{"compound": "rhombohedral Pb2SiAs", "space_group": "R-3m, rhombohedral", "method": "optB86b-vdW", "E_form [eV atom⁻¹]": 0.0}
{"compound": "monoclinic BiLaO4", "space_group": "C2/c, monoclinic", "method": "r2SCAN", "shear modulus of elasticity [GPa]": 53, "Young's modulus of elasticity [GPa]": 138}
{"compound": "hexagonal Os3Tc2C", "space_group": "P63/mmc, hexagonal", "method": "r2SCAN", "average volume per atom [Å³ per atom]": 13}
{"compound": "orthorhombic Al5Cu", "space_group": "Cmcm, orthorhombic", "method": "r2SCAN+rVV10", "net magnetic moment μ [μB/atom]": 0.0}
{"compound": "monoclinic Al3Ca2Si5(11-1) surface", "space_group": "Pm, monoclinic", "method": "r2SCAN", "E_surf [J m⁻²]": 0.7}
{"compound": "monoclinic Si17C18", "space_group": "Cm, monoclinic", "method": "r2SCAN", "wavenumber of the lowest optical phonon at the Γ point [cm^-1]": 131, "highest phonon frequency at Γ with the non-analytical term correction [cm^-1]": 982}
{"compound": "rhombohedral Y3N2F2", "space_group": "R-3m, rhombohedral", "method": "r2SCAN+D4, for the best-conducting or the mean polarisation", "interband onset energy (interband ε₂ = 1, best-conducting or average polarisation) [eV]": 1.52, "lowest plasmon excitation energy (polarization-averaged or polarized along the best-conducting direction) [eV]": 2.34}
{"compound": "Ti4NbN5", "space_group": "R-3m", "method": "r2SCAN", "bulk modulus [GPa]": 302}
{"compound": "rhombohedral SnLaPb2NaSe5", "space_group": "R3m, rhombohedral", "method": "r2SCAN with the gap of HSE06, with independent particles", "film extinction coefficient at 365 nm": 2.37, "refractive index n of the film at 365 nm": 4.00}
{"compound": "tetragonal BeSiN2(111) surface", "space_group": "P-42c, tetragonal", "method": "r2SCAN+rVV10", "remark": "may be polar", "E_surf [J m⁻²]": 3.7}
{"compound": "tetragonal CoKAs", "space_group": "P4/nmm, tetragonal", "method": "r2SCAN", "theoretical density [g cm⁻³]": 3.55, "cohesive energy per atom [eV atom⁻¹]": 3.14, "density of states at the Fermi energy [per eV per atom]": 0.578}
{"compound": "Cs4Al2O4(O2)", "space_group": "C2/m", "system": "(100) surface", "method": "r2SCAN", "E_surf [J m⁻²]": 0.1}
{"compound": "rhombohedral YGe2Si6O", "space_group": "R-3m, rhombohedral", "method": "Slack's formula on r2SCAN's elastic constants", "Slack-model lattice thermal conductivity κ_L at 300 K [W/mK]": 13.1}
{"compound": "cubic Tc4K3O12", "space_group": "Im-3m, cubic", "system": "spin-orbit: if heavy", "method": "phonons alone in r2SCAN, at 300 K", "resistivity due to electron-phonon scattering at 300 K [micro-ohm cm]": 7.16, "electron λ_mfp (300 K, r2SCAN, any SOC correction applied) [nm]": 15.9}
{"compound": "Li2SiSb", "space_group": "P4/mmm", "method": "the RPA on formation and cohesion (on r2SCAN's orbitals)", "RPA-calculated E_form [eV atom⁻¹]": -0.23, "RPA cohesive energy [eV atom⁻¹]": 2.74}
{"compound": "orthorhombic SnZrO4", "space_group": "Cmmm, orthorhombic", "system": "temperature: 300", "method": "r2SCAN", "c-axis κ_lat at 300 K from first-principles Boltzmann transport (r²SCAN) [W/mK]": 39.30}
{"compound": "tetragonal In2ZnIr", "space_group": "P42/mnm, tetragonal", "method": "HSE06", "theoretical E_g [eV]": 0.5}
{"compound": "ReOsB4", "space_group": "Pmm2", "method": "r2SCAN", "E_form [eV atom⁻¹]": -0.3}
{"compound": "monoclinic InSb2Se4Cl", "space_group": "C2/m, monoclinic", "method": "r2SCAN", "theoretical direct gap E_g^dir [eV]": 1.43, "theoretical E_g^SOC [eV]": 1.26}
{"compound": "cubic BiPtCa", "space_group": "F-43m, cubic", "method": "r2SCAN", "net magnetic moment μ [μB/atom]": 0.0}
{"compound": "trigonal Cd2YKTe4", "space_group": "P-3m1, trigonal", "method": "r2SCAN+rVV10", "theoretical E_g [eV]": 1.6}
{"compound": "orthorhombic Al9Sb7Te3", "space_group": "Imm2, orthorhombic", "method": "HSE06", "theoretical E_g [eV]": 0.4}
{"compound": "monoclinic TiGe2O6", "space_group": "C2/c, monoclinic", "method": "r2SCAN", "net magnetic moment μ [μB/atom]": 0.0}
{"compound": "rhombohedral NaZr2P3O12", "space_group": "R-3c, rhombohedral", "method": "HSE06", "theoretical E_g [eV]": 6.2}
{"compound": "monoclinic VTaO5", "space_group": "P21/c, monoclinic", "method": "a learned potential, harmonic, on a structure that the potential relaxed and DFT didn't", "wavenumber of the lowest-lying q = 0 optical phonon computed with an ML potential (negative for an unstable mode) [cm^-1]": 37, "ML-potential frequency of the top Gamma-point phonon excluding the LO shift [cm^-1]": 1076, "MLIP-predicted frequency of the softest cell-doubling mode (negative for an unstable mode) [cm^-1]": 28, "wavenumber of the largest imaginary mode from a machine-learned force field (written as negative, 0 if absent) [cm^-1]": 0, "maximum phonon frequency (machine-learning potential) [cm^-1]": 1079, "⟨ω_ph⟩ (ML potential) [cm^-1]": 385}
{"compound": "CrB-type YGe", "space_group": "Cmcm", "method": "r2SCAN", "E_form [eV atom⁻¹]": -1.0}
{"compound": "hexagonal BiBaK", "space_group": "P63/mmc, hexagonal", "method": "a fit to the RPA's screening (on r2SCAN's bands)", "inverse screening length μ [Å⁻¹]": 1.09}
{"compound": "LiCuSb", "space_group": "P3m1", "system": "no spin", "method": "r2SCAN", "average volume per atom [Å³ per atom]": 18}
{"compound": "hexagonal VAgS2", "space_group": "P63/mmc, hexagonal", "method": "r2SCAN+rVV10", "site magnetic moment (max.) [Bohr magnetons]": 0.75, "saturation magnetic polarisation J_s [T]": 0.00, "energetic preference for ferromagnetism over the lowest-lying alternative ordering [meV per magnetic atom]": -17}
{"compound": "orthorhombic Ta2CaO6", "space_group": "Pnma, orthorhombic", "method": "r2SCAN", "theoretical density [g cm⁻³]": 7.41, "energy relative to competing phases [meV atom⁻¹]": -29, "cohesive energy per atom [eV atom⁻¹]": 7.18}
{"compound": "Y4GaSe3", "space_group": "I4/mmm", "system": "(100) surface", "method": "r2SCAN", "E_surf [J m⁻²]": 0.7}
{"compound": "monoclinic ordered Hf0.5Ti0.5Nb2O4N2", "space_group": "C2/m, monoclinic", "method": "Meep, on r2SCAN with the gap of HSE06", "flat-lens zone efficiency at λ = 532 nm [%]": 66}